DFT results

Crystal  Space group  Theory  Computed VBM–CBM gap [eV]
Ti2Pd3Ag  P4mm  rev-vdW-DF2  0.00